DFT (PBE) run on ScInN2 [P4/mmm] finished: modulus of rigidity (Hill average) = 111.8 GPa, polycrystalline Young's modulus (Hill) = 276.9 GPa, ΔE_mix vs. Fm-3m InN and Fm-3m ScN = 80.35 meV per atom, Poisson's ratio (Voigt–Reuss–Hill average) = 0.238, aggregate compressional wave velocity V_P = 7.222 km s⁻¹, speed of sound (shear waves, polycrystal) = 4.235 km s⁻¹